Calculated properties

Q: What does LDA (CP2K, unrelaxed, minimal basis) give for a Σ17(530) grain boundary in Cu (structure 2)?
A: The specific resistance is 0.2008 fΩ m².

Task: estimate the LDA (CP2K, on a learned potential's structure) result for the ruthenium (21-30) grain boundary in its second configuration with the tight site vacant.
Answer: specific resistance 1.309 fΩ m²

Task: estimate the LDA (SIESTA, unrelaxed, basis: double-ζ polarised, transmission mesh ang: 130) result for a Σ13(510) grain boundary in Mo with substitutional S at the loose site.
Answer: specific resistance 0.7895 fΩ m²

Q: What does r2SCAN (our DFT code, on a learned potential's structure) give for a Σ5(210) grain boundary in Rh with Cl for its roomy atom?
A: The specific resistance is 0.6686 fΩ m².

Task: estimate the LDA (SIESTA, on a learned potential's structure, single-ζ) result for the second structural variant of the Σ9(114) Mo boundary.
Answer: specific resistance 0.9068 fΩ m²

Q: What does LDA (CP2K, unrelaxed, minimal basis) give for the Ru(20-21) GB with S_i at site 3?
A: The specific resistance is 0.3936 fΩ m².

Task: estimate the LDA (CP2K, on a learned potential's structure) result for the C-doped Cu Σ19(116) grain boundary (dopants in interstitial positions 1 and 3 plus the roomy substitutional position).
Answer: specific resistance 0.6337 fΩ m²

Q: What does r2SCAN (our DFT code, on a learned potential's structure) give for a Σ5(310) grain boundary in Mo with O in hole 1 and C in hole 2?
A: The specific resistance is 1.693 fΩ m².

Q: What does LDA (SIESTA, on a learned potential's structure, single-ζ) give for the Cu Σ9(221) grain boundary with O at interstitial site 1 (3× supercell)?
A: The specific resistance is 0.4322 fΩ m².

Task: estimate the LDA (SIESTA, on a learned potential's structure, single-ζ) result for a Σ3 twist (110) grain boundary in Mo with C in hole 1.
Answer: specific resistance 1.260 fΩ m²

Q: What does LDA (CP2K, unrelaxed, basis: double-ζ polarised, mesh ang: 28, transmission mesh ang: 130) give for a Σ17(410) copper grain boundary with sulfur replacing the host atom at the roomy site?
A: The specific resistance is 0.5492 fΩ m².

Task: estimate the LDA (SIESTA, unrelaxed, basis: double-ζ polarised, transmission mesh ang: 130) result for a Σ3(111) boundary in molybdenum containing an interstitial oxygen impurity at site 1.
Answer: specific resistance 0.7736 fΩ m²

Task: estimate the r2SCAN (CP2K, on a learned potential's structure) result for a Σ13(510) grain boundary in W with B in hole 1.
Answer: specific resistance 1.018 fΩ m²